DD-RSH-CAM predicts that Ge2N2S (space group Cmc2_1) has a computed band gap of 4.35 eV.
GAM gives Sc2S (space group P63mc) a density of states within about 0.4 eV of the Fermi level of 0.981 states/eV per atom.